Formula, Space group, System, Theory, Maximum n-type thermoelectric figure of merit at 900 K (κ_L scaled from 300 K)
rock-salt SrTe, -, -, "derived from AMSET without the carriers' screening of phonons (r2SCAN's bands fitted to HSE06's, with spin-orbit coupling), and from the phonons' Boltzmann equation (r2SCAN+rVV10)", 0.31
La6MoO12, R-3, -, "derived from AMSET without the carriers' screening of phonons (r2SCAN's bands fitted to HSE06's, with spin-orbit coupling), and from the phonons' Boltzmann equation (r2SCAN)", 0.020
Au3NbTe4, P-43m, temperature: 300, "derived from AMSET without the carriers' screening of phonons (r2SCAN's bands fitted to HSE06's, with spin-orbit coupling), and from the phonons' Boltzmann equation (r2SCAN+rVV10)", 2.20
TlCuZrS3, Cmcm, temperature: 300, "derived from AMSET without the carriers' screening of phonons (r2SCAN's bands fitted to HSE06's, with spin-orbit coupling), and from the phonons' Boltzmann equation (r2SCAN)", 1.04
beta′-MoO3, -, temperature: 300, "derived from AMSET without the carriers' screening of phonons (r2SCAN's bands fitted to HSE06's, with spin-orbit coupling), and from the phonons' Boltzmann equation (r2SCAN)", 0.28
CaBi2O6, P-31m, -, "derived from AMSET without the carriers' screening of phonons (r2SCAN's bands fitted to HSE06's, with spin-orbit coupling), and from the phonons' Boltzmann equation (r2SCAN)", 0.090
CoSbS, Pbca, temperature: 300, "derived from AMSET without the carriers' screening of phonons (r2SCAN's bands fitted to HSE06's, with spin-orbit coupling), and from the phonons' Boltzmann equation (r2SCAN)", 0.8